Computed values

Within hybrid DFT (HSE06), the vacancy–H complex (V_{As}–H_{i}) in cubic BAs (remark: v_As–H_i(-1) can rearrange into a lower defect; v_As–H_i can rearrange into a lower defect; v_As(0) can rearrange into a lower defect) is found to have a binding energy for (V_{As}-H_{i}) (q = -1) from V_{As} (q = 0) + H_{i} (q = -1) (positive = bound) of 3.87 eV.
An In substitutional on Nb (In_{Nb}) in B-Nb2O5 was studied in DD-RSH-CAM (remark: further charges may be stable), where its zero-phonon energy for electron capture at a centre of charge -1 equals 2.71 eV, its relaxation energy E_rel (electron capture, initial charge -1) equals 1.81 eV, its mean energy of the phonons coupled to electron capture by a center of charge -1 equals 51 meV, its HR factor S, lower limit (e⁻ capture, charge state -1) equals 35.5, its classical ΔEb for nonradiative electron capture at charge -1 equals 0.11 eV and its PL peak position for radiative electron capture by the -1 charge state equals 0.89 eV.
Within DFT (r2SCAN), LaNi2P2(0 0 1) surface (space group I4/mmm, no. 139) (top layer P, then 2 Ni) is found to have a work function of 5.02 eV.
The (100) surface of PdSiS3 (space group C2/m) (ending in S over S and Pd) was studied in r2SCAN+rVV10, where its computed forbidden gap width at the crystal surface equals 1.33 eV.